| crystal | symmetry | system | functional | result |
|---|---|---|---|---|
| K4Cd4As2BiSb | I4mm | -3.6% biaxial (110) strain at constant perpendicular cell length | DFT-r2SCAN | energy relative to the unstrained cell 18.18 meV/atom; mean in-plane stress, positive in tension -2.967 GPa |
| Ba2SrTi3O9 | Amm2 | under biaxial strain of -4.5% in the (010) plane | MACE-MPA-0 (machine-learned potential) | energy relative to the unstrained cell 58.42 meV/atom; mean in-plane stress, positive in tension -17.54 GPa |
| Ga4Al4TeSe7 | P3m1 | under biaxial strain of -1.5% in the (0001) plane | PET-MAD-S 1.6+D3(BJ) (machine-learned potential) | energy relative to the unstrained cell 4.239 meV/atom; mean in-plane stress, positive in tension -1.844 GPa |
| ZrAl3-type Pd3In | I4/mmm | under biaxial strain of -1% in the (110) plane | PET-OMAD-S (machine-learned potential) | energy relative to the unstrained cell 2.054 meV/atom; mean in-plane stress, positive in tension -2.087 GPa |
| Nb4Au | Fmmm | uniaxially strained by +2.4% along [001], zero transverse strain | PET-OMAD-S (machine-learned potential) | energy relative to the unstrained cell 6.772 meV/atom; uniaxial stress, positive in tension 5.083 GPa |
| O1-NiO2 | P-3m1 | +3.38% shear strain between [11-20] and [1-100] | rev-vdW-DF2 | energy relative to the unstrained cell 4.524 meV/atom; shear stress 4.354 GPa |
| Mg3ZnO4 | Pmmm | under biaxial strain of +2% in the (100) plane | rigid-ion Morse (force field) | energy relative to the unstrained cell 7.889 meV/atom; mean in-plane stress, positive in tension 6.540 GPa |
| Pb4CdS3Se2 | I4/mmm | +2.4% uniaxial deformation along [001] | DFT-PBEsol | energy relative to the unstrained cell 4.796 meV/atom; uniaxial stress, positive in tension 2.334 GPa |
| Fr2ZnCdAs2 | P-6m2 | under biaxial strain of +0.5% in the (0001) plane | r²SCAN+D4+SOC | energy relative to the unstrained cell 0.498 meV/atom; mean in-plane stress, positive in tension 0.478 GPa |
| TaNbCo4Mo2 | P-4m2 | under biaxial strain of +1.5% in the (001) plane | PET-OMat-S (machine-learned potential) | energy relative to the unstrained cell 3.275 meV/atom; mean in-plane stress, positive in tension 2.643 GPa |
| Cu2NiSn | P4/mmm | -3% uniaxial deformation along [110] | CHGNet 0.3.0 (machine-learned potential) | energy relative to the unstrained cell 5.583 meV/atom; uniaxial stress, positive in tension -4.749 GPa |
| W2MoCo3 | Pmm2 | under biaxial strain of +2.4% in the (010) plane | PET-OMat-S (machine-learned potential) | energy relative to the unstrained cell 7.861 meV/atom; mean in-plane stress, positive in tension 3.705 GPa |
| BaMg2Au2 | I4/mmm | uniaxially strained by +1.5% along [001], zero transverse strain | PET-OMAD-S (machine-learned potential) | energy relative to the unstrained cell 1.246 meV/atom; uniaxial stress, positive in tension 1.078 GPa |
| Sn4CGe3 | P3m1 | +5.4% shear strain between [0001] and [1-100] | PET-OMat-S (machine-learned potential) | energy relative to the unstrained cell 5.466 meV/atom; shear stress 1.194 GPa |
| Mg4La4N4SO3 | Cm | under biaxial strain of +1.5% in the (001) plane | DFT-r2SCAN | energy relative to the unstrained cell 2.196 meV/atom; mean in-plane stress, positive in tension 1.409 GPa |
| La2Sc4As2S | Cm | under biaxial strain of -0.8% in the (001) plane | DFT-r2SCAN | energy relative to the unstrained cell 1.081 meV/atom; mean in-plane stress, positive in tension -0.879 GPa |